Calculated properties

an O vacancy with added NH near the interface of amorphous Al2O3 on β-Ga2O3(-201), 1.1 Å into the amorphous Al2O3 from interface 1 by HISS (remark: one site in one model; a metastable level in HSE06; the passivant doesn't stay bonded at the defect; its depth differs with its charge; the same calculation in HSE06 missed its lab check) -> Fermi-level position of the +2/+1 charge-state crossover above the β-Ga2O3 VBM 1.90 eV
interstitial H near the amorphous SiO2/β-Ga2O3(-201) interface, amorphous SiO2 layer, 5.9 Å away from interface 2, bonded to 1 oxygen when the charge is +1 and to 1 silicon when it is -1 by r2SCAN (remark: one site in one model; includes a wider rearrangement of the stack; not converged with the cell's size; its depth differs with its charge; the same calculation in HSE06 missed its lab check) -> Fermi-level position of the +1/-1 charge-state crossover above the β-Ga2O3 VBM 2.48 eV